Computed values

optB88-vdW//rev-vdW-DF2 run on SiF adsorbed on Rh(100) (remark: the same calculation in rev-vdW-DF2 missed its lab check) finished: formation energy (gas-phase references: HF, SiH₄, H₂) = -3.75 eV
r2SCAN meta-GGA run on near-interfacial O_i defect in an a-Al₂O₃/a-In₃GaZn₂O₈ stack, 2.6 Å into the amorphous In3GaZn2O8 from interface 2, bonded to 1 O + 1 Zn at charge +1, bonded to 1 Ga + 1 In + 1 Zn at charge -2, Fermi level at the VBM of amorphous In3GaZn2O8, against O2 molecules (remark: one site in one model; its depth differs with its charge; not checked against measurements) finished: E_f (q = -1) = 1.21 eV, E_f (q = -2) = 1.75 eV
HISS run on interstitial H defect in the near-interface region of a HfO₂/SiO₂/Si₀.₇₅Ge₀.₂₅(001) stack with the Si₀.₇₅Ge₀.₂₅ strained to match Si, 0.0 Å into the Si0.75Ge0.25 from interface 1, the upper (001) face of Si0.75Ge0.25 against SiO2, bonded to 1 Ge + 1 Si at charge +1, bonded to 1 Si at charge -1, Fermi level at the VBM of Si0.75Ge0.25, against H2 molecules (remark: one site in one model; not checked against measurements) finished: E_f (q = +1) = 0.26 eV, E_f (q = 0) = 0.86 eV, E_f (q = -1) = 1.87 eV
rev-vdW-DF2 run on CH₂CCHC(CH₂)O/NiAl(100) (Al-terminated) (remark: this method missed its lab check) finished: formation energy (gas-phase references: CH₄, H₂O, H₂) = 3.05 eV
rev-vdW-DF2 run on Ir(CH2CHCH2) adsorbed on Si-terminated IrSi(011) (axes b < a < c) precovered with 2.5 Cl per nm², 1.57 nm² cell (remark: this method missed its lab check on clean surfaces) finished: formation energy, ΔE_form, using solid Ir, CH₄ gas and H₂ gas as references = 2.12 eV, change in adsorbate binding energy from the clean surface (positive = weakened, negative = strengthened) = -0.24 eV
HISS run on C interstitial near the SiO₂/4H-SiC(112̄0) interface, 1.3 Å into the amorphous SiO2 from interface 2, bonded to 1 C + 1 H + 1 O + 1 Si at charge +2, bonded to 1 O + 2 Si at charge -2, Fermi level at the VBM of 4H-SiC, against graphite (remark: one site in one model; the defect moves or rebonds away from this site; not checked against measurements) finished: E_f (q = +2) = 0.96 eV, E_f (q = +1) = 2.54 eV, E_f (q = 0) = 3.09 eV
rev-vdW-DF2 run on SiBrCl adsorbed on Mo/Si-terminated tetragonal MoSi2(110) (remark: this method missed its lab check; some starts fell apart, so it may be short-lived) finished: energy of formation from HCl(g), SiH₄(g), HBr(g) and H₂(g) = -2.88 eV
r2SCAN+rVV10//rev-vdW-DF2 run on O-precovered Ir(211) (5.5 O per nm²) with adsorbed CH, 1.09 nm² cell (remark: the same calculation in rev-vdW-DF2 missed its lab check on clean surfaces) finished: formation energy ΔE_f with respect to gaseous CH₄ and H₂ = 0.68 eV, change in adsorbate binding energy from the clean surface (positive = weakened, negative = strengthened) = 0.23 eV
r2SCAN meta-GGA run on Cl interstitial in amorphous In-Zn-O (In:Zn = 1:5), at a site where it rests at charge -1 as a chloride ion, with Cl bonded to Zn at 2.44 Å, Zn at 2.57 Å, Zn at 2.76 Å, In at 2.76 Å, Fermi level at the conduction band minimum, against ½Cl2 (remark: a learned potential made the glass; not checked against measurements; one site in one model) finished: E_f (q = -1) = -0.35 eV
rev-vdW-DF2 run on atomic N adsorbed on Ru(0001) precovered with 4.9 C2H5 per nm², 1.02 nm² cell (remark: this method missed its lab check on clean surfaces; the layer has a lower arrangement that the search missed; the search may have missed a lower arrangement of the layer) finished: formation energy ΔE_f with respect to gaseous NH₃ and H₂ = -0.31 eV, change in adsorbate binding energy from the clean surface (positive = weakened, negative = strengthened) = 0.06 eV
RPBE//rev-vdW-DF2 run on CoCl on CoSi₂(111) with Si termination and an Co precoverage of 5.4 per nm², 1.12 nm² cell (remark: the same calculation in rev-vdW-DF2 missed its lab check on clean surfaces) finished: formation energy, ΔE_form, using solid Co, HCl gas and H₂ gas as references = -0.94 eV, change in adsorbate binding energy from the clean surface (positive = weakened, negative = strengthened) = 0.01 eV
r2SCAN meta-GGA run on Ga_Al substitutional defect near the Al₂O₃/Al₀.₂₅Ga₀.₇₅N(0001) interface, 1.7 Å into the amorphous Al2O3 from interface 1, the Ga face, (0001), of Al0.25Ga0.75N against Al2O3, at a site bonded to 5 O, Fermi level at the VBM of Al0.25Ga0.75N, against α-Ga and fcc Al (remark: one site in one model; not checked against measurements) finished: E_f (q = 0) = 2.76 eV